tetragonal B2NP (P-4m2), +3% (110) biaxial strain by mBEEF -> atomic volume 9 Å³/atom
monoclinic RhTeS2 (C2/m), +1.6% (001) biaxial strain by r2SCAN meta-GGA (remark: without LO-TO splitting) -> highest Γ-point phonon frequency 355 cm-1
monoclinic Rh2IrTe3S6 (C2/m) by DFT-LDA (remark: doubtful: it includes the strain energy of another functional's geometry) -> energy relative to the composition-weighted average of RhTeS2 and IrTeS2 in their R-3m forms -1.142 meV per atom
monoclinic ScLaNa2SeS3 (Pm), +1% (010) biaxial strain by r2SCAN meta-GGA -> computed direct gap Eg,dir 2.281 eV
orthorhombic InTi3N (Pmmm), at the lattice parameters of Zr3InN by HSE06 hybrid DFT -> DOS within ~0.2 eV of EF 0.537 states/eV per atom
gamma-molybdenum monocarbide (P-6m2), -2% (0001) biaxial strain by r2SCAN meta-GGA (remark: without LO-TO splitting) -> highest Γ-point phonon frequency 632 cm-1
Lu2SbTe (R3m) by DFT (PBEsol) -> bulk resistivity at room temperature 52 micro-ohm cm
cubic IrScLiP (F-43m) by MACE-MPA-0 (machine-learned potential) -> lowest zone-center optical phonon frequency (negative if imaginary) 97.49 cm-1
monoclinic SnGeSi4 (Cm) by r2SCAN meta-GGA -> unit-cell parameter a 13.25 angstrom, lattice parameter b 3.997 angstrom, unit-cell parameter c 5.674 angstrom, density ρ 3.712 g/cm³, ⟨dNN⟩ 2.396 angstrom, β (conventional cell) 115.2 °
Mo2PtNi (Pmmm) by r²SCAN+rVV10 -> DOS within ~0.2 eV of EF 0.812 states/eV per atom, average Fermi velocity 3.685 10⁵ m/s
rhombohedral InHf2N (R3m) by r²SCAN+rVV10 -> atomic volume 17 Å³/atom
CsCaSbCl6 (P312) by PET-OMat-S (machine-learned potential) -> atomic volume 38 Å³/atom
orthorhombic Pd2Nb (Immm) by r²SCAN+SOC -> DOS within ~0.2 eV of EF 0.593 states/eV per atom, average Fermi velocity 5.644 10⁵ m/s
orthorhombic V3B4 (Immm), at the lattice parameters of Ti3B4 by r2SCAN meta-GGA -> DOS within ~0.2 eV of EF 0.488 states/eV per atom
orthorhombic Rb3KCl4F4 (Amm2) by r2SCAN meta-GGA -> relative permittivity εr (electronic contribution, averaged over directions) 2.516, directionally averaged long-wavelength refractive index 1.586
TbFCl2 (C2/c) by DFT (PBEsol) -> atomic volume 20 Å³/atom
CaAg2 (Imma), +3% biaxial strain in the (010) plane, other dimensions held by DFT-LDA -> DOS within ~0.2 eV of EF 0.365 states/eV per atom, energy difference ΔE with respect to the unstrained lattice 21.13 meV per atom, ⟨σ∥⟩ (tension positive) 4.832 GPa
trigonal Ti2CN4 (P-3m1) by DFT-LDA -> atomic volume 10 Å³/atom
AgCuAl2 (P63mc), on the lattice of IrCuAl2 by DFT-LDA -> DOS within ~0.2 eV of EF 0.220 states/eV per atom
HfSiO4 (I41/amd), +1% biaxial strain in the (100) plane by OFR2 -> energy difference ΔE with respect to the unstrained lattice 3.447 meV per atom, ⟨σ∥⟩ (tension positive) 5.399 GPa
monoclinic Zr5HfMg3N3 (Cm) by HISS -> DOS within ~0.4 eV of EF 0.389 states/eV per atom
HfSnTe4 (P3m1) by HSE06+D3(BJ) -> lowest zone-center optical phonon frequency (negative if imaginary) 22.90 cm-1
trigonal Ce2O2S (P-3m1), at the lattice parameters of Sm2O2S by DFT (PBEsol) -> computed VBM–CBM gap 0.0 eV
CaVZnF6 (P312), +3.6% biaxial strain in the (0001) plane by HSE06 hybrid DFT -> unit-cell parameter a 5.543 angstrom, unit-cell parameter c 4.625 angstrom, density ρ 3.649 g/cm³, ⟨dNN⟩ 2.097 angstrom, shortest Ca–neighbor distance in the first coordination shell 2.313 angstrom, maximum distance from Ca to its first-shell neighbors 2.313 angstrom